crystal	space group	system	functional	result
TiPdSi	Pnma	(001) surface, ending in Ti over Si	r2SCAN	surface relaxation Δz of the outer Ti atoms (relative to the slab center, outward positive) -0.20 Å
BaSrCuO3(1 0 0) surface	C2/m	outermost layer BaSrO2, subsurface Cu2O2	r2SCAN	surface relaxation Δz of the outer Ba atoms (relative to the slab center, outward positive) 0.09 Å; surface relaxation Δz of the outer Sr atoms (relative to the slab center, outward positive) -0.05 Å; surface relaxation Δz of the outer O atoms (relative to the slab center, outward positive) -0.01 Å
double perovskite Sr2AlSbO6(3 1 1) surface	-	outermost layer a half-occupied layer of Sb, subsurface SrO3	r2SCAN	surface relaxation Δz of the outer Sb atoms (relative to the slab center, outward positive) 0.27 Å
monoclinic niobium ditelluride(1 0 -1) surface	C2/m	outermost layer Te, subsurface Nb	r²SCAN+rVV10	surface relaxation Δz of the outer Te atoms (relative to the slab center, outward positive) -0.09 Å
CoNiAl2(0 0 1) surface	P4/mmm	outermost layer a half-occupied layer of Ni, subsurface Al	r2SCAN	surface relaxation Δz of the outer Ni atoms (relative to the slab center, outward positive) -0.15 Å
low-temperature monoclinic barium bismuthate(1 1 1) surface	P21/c	outermost layer 2 O, subsurface 2 O and O	r2SCAN	surface relaxation Δz of the outer O atoms (relative to the slab center, outward positive) -0.46 Å
LiSr3RuO6(01-12) surface	R-3c	outermost layer a half-occupied layer of LiSr, subsurface O	r2SCAN	surface relaxation Δz of the outer Li atoms (relative to the slab center, outward positive) -0.33 Å; surface relaxation Δz of the outer Sr atoms (relative to the slab center, outward positive) -0.20 Å
UTcC2(0 0 1) surface	Pnma	outermost layer C, subsurface U	r2SCAN	surface relaxation Δz of the outer C atoms (relative to the slab center, outward positive) -0.27 Å